[rev-vdW-DF2//r2SCAN+rVV10] α-quartz SiO2(0001) with 9.7 geminal silanols per nm², reaction O-H* + SiMe3(NMe2) → O-SiMe3* + HNMe2 (first ligand exchange), 1.44 nm² cell (remark: r2SCAN+rVV10 missed its lab check on barriers): activation barrier from the adsorbed state = 0.50 eV, ETS − E(separated reactants) = -0.25 eV, Eb,rev referenced to the adsorbed products = 0.81 eV, overall kinetic barrier for reaction and desorption (largest cumulative climb between any state and a later one) = 0.50 eV
[LAK on r2SCAN geometries] amorphous form of InGaZnO4, O atom (bonded to 2 In and 1 Ga; 3.72 Å from the defect) at an O vacancy holding one H (charge +1; as H on metal; the missing O was bonded to 1 In, 1 Ga and 2 Zn; nearest metals Ga at 1.9 Å, In at 2.3 Å, Zn at 2.6 Å, Zn at 3.1 Å and In at 3.6 Å) (remark: such values missed their lab check; a learned potential made the glass; includes a lasting rearrangement of the glass): electric quadrupole coupling constant C_Q of the O-17 nucleus = 5.02 MHz
[r2SCAN+rVV10] Si(100)-(2×1):H with one H on each dimer atom, etch step (*Ge)2(*SiH)SiF + HF(g) → (*Ge)(*SiH)SiF2 + *GeH (HF breaking the Si-Ge back bond; Ge in place of two of the site's Si neighbours), 1.18 nm² cell: new Si–F bond length in the product = 1.60 Å, new Ge–H bond length in the product = 1.54 Å
[r2SCAN ΔSCF on r2SCAN+rVV10 geometries] bare Mo(110), Si atom (in SiH3; bonded to 3 H, and to 3 Mo of the surface) of the adsorbed product of the step SiH3(NiPr2) → SiH3* + NiPr2*, coverage 0.89 per nm² (remark: not checked against measurements; the product may have lower forms): Si 2p3/2 core-level shift (CLS) referenced to Si coordinated by 3 H and N in gas-phase SiH3(NiPr2), aligned to the vacuum level by adding the adsorbate-free surface's work function = -2.07 eV, initial-state part of the Si 2p3/2 shift (relative to Si bonded to 3 H and N in gaseous SiH3(NiPr2), after adding the adsorbate-free surface's work function) = 1.26 eV, final-state (screening) part of the Si 2p3/2 shift (relative to Si bonded to 3 H and N in gaseous SiH3(NiPr2), after adding the adsorbate-free surface's work function) = -3.33 eV
[DFT (r2SCAN)] monoclinic HfO2 [P21/c], W on Hf's site, net spin 1 μB at charge +1 and 2 μB at charge 0 (remark: such values missed their lab check): E(q = +1, Req of q = 0) − E(q = +1, Req of q = +1) = 0.89 eV, mean number of phonons emitted (Huang–Rhys factor) on relaxing in charge state +1 from the charge 0 geometry = 18, effective phonon energy ħΩ in charge state +1, along the +1/0 configuration coordinate = 43 meV, E(q = 0, Req of q = +1) − E(q = 0, Req of q = 0) = 0.91 eV, mean number of phonons emitted (Huang–Rhys factor) on relaxing in charge state 0 from the charge +1 geometry = 18, effective phonon energy ħΩ in charge state 0, along the +1/0 configuration coordinate = 42 meV
[BEEF-vdW on rev-vdW-DF2 geometries] pristine Ru(0001), ordered monolayer of the thiol C4H10S (R-SH → RS* + ½ H2, R = butyl), 4.54 molecules per nm², 2 per cell (remark: not checked against measurements): average reaction energy per adsorbate (uncoated surface and gas as reference, negative = favourable) = -1.89 eV, work function of the bare surface = 5.23 eV
[r2SCAN+rVV10] (0001)-oriented β-Si3N4 with surface concentrations of 6.0 × 10¹⁴ NH2/cm² and 6.0 × 10¹⁴ NH/cm², Ga atom (bonded to 3 Cl, and to N of the surface) of intact adsorbed GaCl3, coverage 0.67 per nm²: Ga-Cl bond length (min) = 2.16 Å, maximum Ga–Cl bond length = 2.17 Å, bond length between adsorbate Ga and surface N = 1.97 Å, height above the topmost non-hydrogen atom of the adsorbate-free surface = 1.9 Å